With the study of adsorption in HSE06+D4 (starting from r²SCAN+rVV10's structures), we obtain for a (010) slab of orthorhombic PdPt<sub>3</sub>Sn<sub>4</sub>S<sub>4</sub> (Pca2<sub>1</sub>, no. 29) (slab: large) an adsorption energy of CO by HSE06+D4 of -0.85 eV.
With the study of adsorption in HSE06+D4 (starting from r²SCAN+rVV10's structures), we obtain for the (001) surface of Co(SCN)2 (C2/m) an adsorption energy of CO by HSE06+D4 of -0.13 eV.
Calculations on a (10-2) slab of monoclinic AgBiMnTeO<sub>6</sub> (P2<sub>1</sub>, no. 4) (slab: large) with the study of adsorption in HSE06+D4 (starting from r²SCAN's structures) yield an adsorption energy of CO by HSE06+D4 of -0.74 eV.
Calculations on a (110) slab of orthorhombic CuZn<sub>2</sub>AlS<sub>4</sub> (Pmn2<sub>1</sub>, no. 31) with the study of adsorption in HSE06+D4 (starting from r²SCAN's structures) yield an adsorption energy of CO by HSE06+D4 of -0.57 eV.
With the study of adsorption in HSE06+D4 (starting from r²SCAN's structures), we obtain for a (001) slab of triclinic Y<sub>4</sub>Pt<sub>9</sub>Al<sub>24</sub> (P-1, no. 2) an adsorption energy of CO by HSE06+D4 of -0.80 eV.
With the study of adsorption in HSE06+D4 (starting from r²SCAN+rVV10's structures), we obtain for a (010) slab of orthorhombic Ag<sub>2</sub>MoO<sub>4</sub> (Pnma, no. 62) (slab: large) an adsorption energy of CO by HSE06+D4 of -0.83 eV.
Calculations on a (102) slab of β-Hg<sub>2</sub>MoO<sub>4</sub> with the study of adsorption in HSE06+D4 (starting from r²SCAN+rVV10's structures) yield an adsorption energy of CO by HSE06+D4 of -0.20 eV.
With the study of adsorption in HSE06+D4 (starting from r²SCAN+rVV10's structures), we obtain for the (10-10) surface of Li2ThI6 (P321) (slab: large) an adsorption energy of CO by HSE06+D4 of -0.74 eV.
Calculations on a (001) slab of monoclinic Sr<sub>2</sub>LaCuNi<sub>2</sub>Mo<sub>2</sub>O<sub>12</sub> (P2<sub>1</sub>, no. 4) with the study of adsorption in HSE06+D4 (starting from r²SCAN's structures) yield an adsorption energy of CO by HSE06+D4 of -1.08 eV, an adsorption energy of H2O by HSE06+D4 of -1.16 eV and an adsorption energy of CO less that of H2O by HSE06+D4 of 0.08 eV.
With the study of adsorption in HSE06+D4 (starting from r²SCAN's structures), we obtain for a (100) slab of tetragonal BeTe (P4<sub>2</sub>/mnm, no. 136) an adsorption energy of CO by HSE06+D4 of -0.74 eV.
With the study of adsorption in HSE06+D4 (starting from r²SCAN's structures), we obtain for a (11-20) slab of rhombohedral ZnAlSbTe (R3m, no. 160) (slab: large) an adsorption energy of CO by HSE06+D4 of -0.67 eV.
Calculations on the (10-14) surface of KInO2 (R-3m) with the study of adsorption in HSE06+D4 (starting from r²SCAN's structures) yield an adsorption energy of CO by HSE06+D4 of -0.76 eV.
Calculations on a (0001) slab of trigonal Mg<sub>2</sub>BeZn<sub>3</sub>P<sub>4</sub> (P-3m1, no. 164) with the study of adsorption in HSE06+D4 (starting from r²SCAN's structures) yield an adsorption energy of CO by HSE06+D4 of -0.68 eV.
With the study of adsorption in HSE06+D4 (starting from r²SCAN's structures), we obtain for a (010) slab of orthorhombic HfTaSnB<sub>3</sub> (Cmcm, no. 63) an adsorption energy of CO by HSE06+D4 of -0.10 eV.
With the study of adsorption in HSE06+D4 (starting from r²SCAN's structures), we obtain for the (102) surface of AgZn2AlS4 (I-42m) (slab: large) an adsorption energy of CO by HSE06+D4 of -0.70 eV.
Calculations on a (100) slab of orthorhombic BaHfSe<sub>3</sub> (Pnma, no. 62) (slab: large) with the study of adsorption in HSE06+D4 (starting from r²SCAN+rVV10's structures) yield an adsorption energy of CO by HSE06+D4 of -0.83 eV.
Calculations on a (001) slab of orthorhombic PdSiSe<sub>3</sub> (Pnnm, no. 58) (slab: large) with the study of adsorption in HSE06+D4 (starting from r²SCAN+rVV10's structures) yield an adsorption energy of CO by HSE06+D4 of -0.81 eV.
Calculations on the (10-116) surface of Ca3HfP2Se2 (R-3m) with the study of adsorption in HSE06+D4 (starting from r²SCAN+rVV10's structures) yield an adsorption energy of CO by HSE06+D4 of -0.84 eV.
With the study of adsorption in HSE06+D4 (starting from r²SCAN+rVV10's structures), we obtain for a (010) slab of orthorhombic Ba<sub>2</sub>Sr<sub>2</sub>Sn<sub>3</sub>O<sub>10</sub> (Cmce, no. 64) (slab: large) an adsorption energy of CO by HSE06+D4 of -0.82 eV.
Calculations on a (100) slab of cubic RhSbSe (P2<sub>1</sub>3, no. 198) (slab: large) with the study of adsorption in HSE06+D4 (starting from r²SCAN+rVV10's structures) yield an adsorption energy of CO by HSE06+D4 of -1.90 eV.
With the study of adsorption in HSE06+D4 (starting from r²SCAN's structures), we obtain for a (010) slab of orthorhombic ZnBeTe<sub>2</sub> (Pna2<sub>1</sub>, no. 33) an adsorption energy of CO by HSE06+D4 of -0.79 eV.
With the study of adsorption in HSE06+D4 (starting from r²SCAN's structures), we obtain for a (110) slab of tetragonal NaCuTe (I4<sub>1</sub>md, no. 109) an adsorption energy of CO by HSE06+D4 of -0.70 eV.
With the study of adsorption in HSE06+D4 (starting from r²SCAN's structures), we obtain for a (01-12) slab of delafossite AgFeO<sub>2</sub> (R-3m, no. 166) (slab: large) an adsorption energy of CO by HSE06+D4 of -0.20 eV.
With the study of adsorption in HSE06+D4 (starting from r²SCAN+rVV10's structures), we obtain for the (100) surface of La2Se3 (Pnma) (slab: large) an adsorption energy of CO by HSE06+D4 of -0.43 eV.
With the study of adsorption in HSE06+D4 (starting from r²SCAN's structures), we obtain for a (100) slab of tetragonal BiCuBr<sub>4</sub> (I4<sub>1</sub>/a, no. 88) an adsorption energy of CO by HSE06+D4 of -0.66 eV.
With the study of adsorption in HSE06+D4 (starting from r²SCAN's structures), we obtain for a (100) slab of rock-salt MnO an adsorption energy of CO by HSE06+D4 of -0.31 eV, an adsorption energy of H2O by HSE06+D4 of -0.54 eV and an adsorption energy of CO less that of H2O by HSE06+D4 of 0.23 eV.
With the study of adsorption in HSE06+D4 (starting from r²SCAN's structures), we obtain for a (011) slab of orthorhombic LiTaO<sub>3</sub> (Pnma, no. 62) an adsorption energy of CO by HSE06+D4 of -0.41 eV.
Calculations on the (101) surface of NaBaAgSiO4 (P-42c) (slab: large) with the study of adsorption in HSE06+D4 (starting from r²SCAN's structures) yield an adsorption energy of CO by HSE06+D4 of -1.50 eV.
Calculations on a (100) slab of monoclinic PdRuSi<sub>2</sub>Te<sub>2</sub> (P2<sub>1</sub>/c, no. 14) (slab: large) with the study of adsorption in HSE06+D4 (starting from r²SCAN+rVV10's structures) yield an adsorption energy of CO by HSE06+D4 of -0.69 eV.
With the study of adsorption in HSE06+D4 (starting from r²SCAN+rVV10's structures), we obtain for a (101) slab of monoclinic Cu<sub>2</sub>Ga<sub>2</sub>Te<sub>3</sub>Se (C2, no. 5) (slab: large) an adsorption energy of CO by HSE06+D4 of -0.70 eV.
With the study of adsorption in HSE06+D4 (starting from r²SCAN's structures), we obtain for a (100) slab of tetragonal Be<sub>2</sub>GeSiP<sub>4</sub> (I-4, no. 82) (slab: large) an adsorption energy of CO by HSE06+D4 of -1.17 eV.
Calculations on the (0 0 1) Cu2CoSiS4 surface (I-42m, No. 121) (slab: large) with the study of adsorption in HSE06+D4 (starting from r²SCAN+rVV10's structures) yield an adsorption energy of CO by HSE06+D4 of -0.71 eV.